Simulation summary

- Sc-Ni-Cu compound ScNiCu [I4mm, No. 107], (110) surface, 11.3 Å film: DFT-HSE06 E$_{vac}$ − E$_F$ 3.50 eV
- Ta-Mo compound TaMo$_6$ [I4/mmm, No. 139], (100) surface, 6.3 Å film: r2SCAN+SOC (remark: doubtful: the cells may differ in a second way, such as a distortion that only some of them made, so their differences needn't come from the stated change) E$_{vac}$ − E$_F$ 3.88 eV
- cesium platinum oxide (Cs$_3$PtO$_4$) [I4/mmm, No. 139], (100) surface, 16.8 Å film: DFT-r2SCAN E$_{vac}$ − E$_F$ 4.26 eV
- Pt2Ag3 [P42/m], (001) surface, 8.0 Å film: DFT-PBEsol E$_{vac}$ − E$_F$ 5.07 eV
- Sr-Rh-Bi compound SrRhBi [P2$_1$/m, No. 11], (100) surface, 10.9 Å film: r2SCAN+SOC E$_{vac}$ − E$_F$ 2.95 eV
- Co-Ag-Al compound CoAgAl$_2$ [Fm$\bar{3}$m, No. 225], (110) surface, 6.4 Å film: TASK E$_{vac}$ − E$_F$ 4.48 eV
- Hf3Zr6N [Cmc21], (110) surface, 8.3 Å film: DFT (LDA) E$_{vac}$ − E$_F$ 3.82 eV
- W$_2$MoGe$_3$Si$_3$(110) surface [I4mm, No. 107], 4.6 Å film: DFT-r2SCAN (remark: doubtful) E$_{vac}$ − E$_F$ 4.62 eV